DFT results

We ran PBEsol on CsInZnF6 in P312 and found that its ΔE<sub>f</sub> is -2.55 eV per atom.